r²SCAN predicts that a neutral V_{As} center (site 1 of 2) in B₄PAs₂Sb [Pmm2] (32-atom cell) has an average nearest-neighbor outward relaxation at the defect site of 0.160 Å and a maximum change in position of a host atom of 0.233 Å.
r²SCAN gives a neutral Co_{S} center in beta-CoSO₄ (48-atom cell) (remark: not the ground state) an average nearest-neighbor outward relaxation at the defect site of 0.231 Å and a maximum change in position of a host atom of 0.381 Å.
r2SCAN+D3(BJ) gives a neutral V_{Mo} center (next to 5 S and 1 Se) in Mo₃NbS₇Se [Cm] (24-atom cell) (remark: doubtful: the cell, or its vacuum, may be too small for this result) an average nearest-neighbor outward relaxation at the defect site of 0.070 Å and a maximum change in position of a host atom of 0.545 Å.
r2SCAN+rVV10 predicts that a neutral V_{Al} center in AlCrSe₃ [Cmc2₁] (30-atom cell) (remark: doubtful) has an average nearest-neighbor outward relaxation at the defect site of -0.127 Å and a maximum change in position of a host atom of 0.287 Å.
r2SCAN+D3(BJ) gives a neutral V_{S} center (site 2 of 3) in Ga₂In₂S₃Se [R3m] (32-atom cell) an average nearest-neighbor outward relaxation at the defect site of -0.250 Å and a maximum change in position of a host atom of 0.251 Å.
r²SCAN gives a neutral Pt_{Ni} center (site 3 of 3) in Ni₅Pt₆Mo [Cmmm] (36-atom cell) an average nearest-neighbor outward relaxation at the defect site of 0.037 Å and a maximum change in position of a host atom of 0.063 Å.
r²SCAN gives a neutral V_{Cd} center (next to 4 Te) in Cd₄MgSe₂Te₃ [Cm] (30-atom cell) an average nearest-neighbor outward relaxation at the defect site of -0.261 Å and a maximum change in position of a host atom of 0.273 Å.
r²SCAN predicts that a neutral In vacancy in Y4InSe3 [I4/mmm] (32-atom cell) has an average nearest-neighbor outward relaxation at the defect site of 0.003 Å and a maximum change in position of a host atom of 0.045 Å.
r²SCAN predicts that a neutral V_{Ni} center (next to 12 Ni) in Ni₃Cr [P4/mmm] (36-atom cell) has an average nearest-neighbor outward relaxation at the defect site of -0.020 Å and a maximum change in position of a host atom of 0.030 Å.
r²SCAN gives a neutral Ag vacancy (site 1 of 2) in Ag2CdGeTe4 [I-4] (32-atom cell) an average nearest-neighbor outward relaxation at the defect site of -0.249 Å and a maximum change in position of a host atom of 0.277 Å.
r²SCAN gives a neutral In vacancy (site 1 of 2) in Zr12In3Ga [P4/mmm] (32-atom cell) an average nearest-neighbor outward relaxation at the defect site of -0.018 Å and a maximum change in position of a host atom of 0.045 Å.
r²SCAN predicts that a neutral Sc_{Ir} center in Sn₃NiIr₂Sc₃ [P31m] (27-atom cell) has an average nearest-neighbor outward relaxation at the defect site of 0.143 Å and a maximum change in position of a host atom of 0.320 Å.